First-principles data

According to binary-encounter-Bethe (BEB) theory on G0W0 levels//ωB97X-D3(BJ), gaseous ZnH(NEtMe) (name: (ethylmethylamido)hydridozinc) (remark: not checked against measurements) has a Maxwellian EII rate coefficient at kT_e = 2 eV of 5.4e-16 m³/s, a Maxwellian EII rate coefficient at kT_e = 3 eV of 3.5e-15 m³/s, a Maxwellian EII rate coefficient at kT_e = 5 eV of 2e-14 m³/s and a Maxwellian EII rate coefficient at kT_e = 10 eV of 1e-13 m³/s.
According to binary-encounter-Bethe (BEB) theory on Hartree-Fock orbitals with an ωB97M-V threshold, gaseous LaMe (name: methyllanthanum) (remark: not checked against measurements; its ionization threshold is unsure) has a Maxwellian EII rate coefficient at kT_e = 2 eV of 6.6e-15 m³/s.